crystal & case & method & remark & result \\
\hline
a shorted capacitor of polar (Pca21) HfO2 (001) between Mo(110) electrodes & 8 cation planes thick, bcc Mo strained to fit the film, abrupt single-domain model, polarization counted from cubic fluorite, with 1/2 O removed for each outermost cation at its top interface, polarized away from the top interface & r2SCAN+rVV10 & not checked against measurements & shift in the top-electrode electron injection barrier, referenced to the stoichiometric interface -0.23 eV \\
a shorted capacitor of polar (Pca21) Hf0.5Zr0.5O2 (111) between Ir(111) electrodes & 6 cation planes thick, ordered alloy, fcc Ir strained to fit the film, abrupt single-domain model, polarization counted from cubic fluorite, with 1/2 O removed for each outermost cation at its top interface, polarized toward the top interface & RPBE on r2SCAN+rVV10 geometries & not checked against measurements & shift in the top-electrode electron injection barrier, referenced to the stoichiometric interface -0.28 eV \\
a shorted capacitor of wurtzite Al0.67Sc0.33N (0001) between Pt(111) electrodes & 8 cation planes thick, ordered alloy with zigzag chains of the rarer cation, fcc Pt strained to fit the film, abrupt single-domain model, with Ga in place of all the outermost cations at its top interface, polarized toward the top interface & PBEsol on r2SCAN+rVV10 geometries & not checked against measurements & shift in the top-electrode electron injection barrier, referenced to the stoichiometric interface 0.04 eV \\
polar tetragonal (P4mm) BaTiO3(001) slab between the (001) faces of two short-circuited platinum electrodes & 17 cation planes thick, ending in TiO2, fcc Pt strained to fit the film, abrupt single-domain model, with Nb in place of all the outermost cations at its top interface, polarized toward the top interface, reached by spontaneous reversal from the opposite polarity & PBEsol on r2SCAN+rVV10 geometries & not checked against measurements; carriers spilled into the film in r2SCAN+rVV10, so barriers and fields reflect a pinned band edge, not the interface in the reference capacitor & shift of the top interface's electron barrier from the stoichiometric interface's (with the stoichiometric capacitor polarized the opposite way) 0.27 eV \\
a shorted capacitor of polar (Pca21) ZrO2 (111) between Ru(0001) electrodes & 6 cation planes thick, hcp Ru strained to fit the film, abrupt single-domain model, polarization counted from cubic fluorite, with 1/2 F added for each outermost cation at its top interface, polarized toward the top interface & LDA on r2SCAN+rVV10 geometries & not checked against measurements; rough, as the potential in the film isn't linear; the film became distorted at an interface & shift in the top-electrode electron injection barrier, referenced to the stoichiometric interface 0.09 eV \\
short-circuited Pt(111)/Hf0.5Zr0.5O2(111)/Pt(111) capacitor with the film in the ferroelectric Pca2_1 phase & 6 cation planes thick, ordered alloy, fcc Pt strained to fit the film, abrupt single-domain model, polarization counted from cubic fluorite, with 1 O added for each outermost cation at its top interface, polarized toward the top interface & RPBE on r2SCAN+rVV10 geometries & not checked against measurements; an electrode reconstructed; an electrode reconstructed in the reference capacitor & shift in the top-electrode electron injection barrier, referenced to the stoichiometric interface 0.87 eV \\
zero-bias junction of FE Hf0.5Zr0.5O2(001) (Pca2_1) with Ti-terminated TiN(111) on both sides & 8 cation planes thick, ordered alloy, rock-salt TiN strained to fit the film, single domain, polarization counted from cubic fluorite, with Al in place of all the outermost cations and 1/2 O removed for each outermost cation at its top interface, polarized toward the top interface & RPBE on r2SCAN+rVV10 geometries & not checked against measurements; an interface reacted; the reference film became distorted at an interface & shift in the top-electrode electron injection barrier, referenced to the stoichiometric interface 0.19 eV \\
short-circuited Mo(110)/wurtzite Al0.67Sc0.33N(0001)/Mo(110) capacitor & 8 cation planes thick, ordered alloy with zigzag chains of the rarer cation, bcc Mo strained to fit the film, abrupt single-domain model, with 1/3 N added for each outermost cation at its top interface, polarized toward the top interface & PBEsol on r2SCAN+rVV10 geometries & not checked against measurements & shift in the top-electrode electron injection barrier, referenced to the stoichiometric interface 0.14 eV \\
RuAl(110)/FE-Hf0.5Zr0.5O2(001) (Pca2_1)/RuAl(110) junction at zero bias (short circuit) & 8 cation planes thick, ordered alloy, CsCl-type RuAl strained to fit the film, abrupt single-domain model, polarization counted from cubic fluorite, with 1 O added for each outermost cation at its top interface, polarized toward the top interface & LDA on r2SCAN+rVV10 geometries & not checked against measurements & shift in the top-electrode electron injection barrier, referenced to the stoichiometric interface -0.10 eV \\
a shorted capacitor of polar (Pca21) Hf0.5Zr0.5O2 (001) between O-ended RuO2(100) electrodes & 8 cation planes thick, ordered alloy, rutile RuO2 strained to fit the film, abrupt single-domain model, polarization counted from cubic fluorite, with 1/2 N added for each outermost cation at its top interface, polarized toward the top interface & RPBE on r2SCAN+rVV10 geometries & not checked against measurements; sensitive to spin; sensitive to spin in the reference capacitor; the reference film became distorted at an interface & shift in the top-electrode electron injection barrier, referenced to the stoichiometric interface 1.14 eV \\
Pca2_1 Hf0.5Zr0.5O2(001) ferroelectric capacitor with Si-terminated CoSi2(001) electrodes under short-circuit boundary conditions & 8 cation planes thick, ordered alloy, fluorite-type CoSi2 strained to fit the film, abrupt single-domain model, polarization counted from cubic fluorite, with 1/2 O added and 1/2 H added for each outermost cation at its top interface, polarized away from the top interface & RPBE on r2SCAN+rVV10 geometries & not checked against measurements; the electrode is strained by up to 5.1%; an electrode reconstructed & shift in the top-electrode electron injection barrier, referenced to the stoichiometric interface 0.79 eV \\
polar Pca2_1 ZrO2(001) slab between the (110) faces of two molybdenum electrodes shorted together & 8 cation planes thick, bcc Mo strained to fit the film, abrupt single-domain model, polarization counted from cubic fluorite, with 1/2 F added for each outermost cation at its top interface, polarized away from the top interface & r2SCAN+rVV10 & not checked against measurements & shift in the top-electrode electron injection barrier, referenced to the stoichiometric interface 0.04 eV \\
polar Pca2_1 HfO2(111) slab between the (0001) faces of two ruthenium electrodes shorted together & 6 cation planes thick, hcp Ru strained to fit the film, abrupt single-domain model, polarization counted from cubic fluorite, with 1/2 H added for each outermost cation at its top interface, polarized away from the top interface & r2SCAN+rVV10 & not checked against measurements & shift in the top-electrode electron injection barrier, referenced to the stoichiometric interface 0.15 eV \\
(0001)-oriented wurtzite-type Al0.67Sc0.33N between Ru(0001) electrodes at zero bias & 8 cation planes thick, ordered alloy with zigzag chains of the rarer cation, hcp Ru strained to fit the film, abrupt single-domain model, with 1/3 N added for each outermost cation at its top interface, polarized toward the top interface & PBEsol on r2SCAN+rVV10 geometries & not checked against measurements & shift in the top-electrode electron injection barrier, referenced to the stoichiometric interface 0.14 eV \\
a shorted capacitor of wurtzite Al0.67Sc0.33N (0001) between Ti-ended TiN(111) electrodes & 8 cation planes thick, ordered alloy with zigzag chains of the rarer cation, rock-salt TiN strained to fit the film, abrupt single-domain model, with 1/3 N removed and 1/3 O added for each outermost cation at its top interface, polarized away from the top interface & RPBE on r2SCAN+rVV10 geometries & not checked against measurements; the electrode is strained by up to 5.6% & shift in the top-electrode electron injection barrier, referenced to the stoichiometric interface -0.31 eV \\
polar Pca2_1 ZrO2(001) slab between the (110) faces of two tungsten electrodes shorted together & 8 cation planes thick, bcc W strained to fit the film, abrupt single-domain model, polarization counted from cubic fluorite, with 1 O removed for each outermost cation at its top interface, polarized toward the top interface & LDA on r2SCAN+rVV10 geometries & not checked against measurements & shift in the top-electrode electron injection barrier, referenced to the stoichiometric interface -1.23 eV \\
short-circuited Rh(111)/Hf0.5Zr0.5O2(111)/Rh(111) capacitor with the film in the ferroelectric Pca2_1 phase & 6 cation planes thick, ordered alloy, fcc Rh strained to fit the film, abrupt single-domain model, polarization counted from cubic fluorite, with 1/2 O removed and 1/2 F added for each outermost cation at its top interface, polarized away from the top interface & PBEsol on r2SCAN+rVV10 geometries & not checked against measurements & shift in the top-electrode electron injection barrier, referenced to the stoichiometric interface -0.28 eV \\
polar Pca2_1 Hf0.5Zr0.5O2(111) slab between the (0001) faces of two ruthenium electrodes shorted together & 6 cation planes thick, ordered alloy, hcp Ru strained to fit the film, abrupt single-domain model, polarization counted from cubic fluorite, with Zr in place of all the outermost cations at its top interface, polarized away from the top interface & RPBE on r2SCAN+rVV10 geometries & not checked against measurements & shift in the top-electrode electron injection barrier, referenced to the stoichiometric interface 0.02 eV \\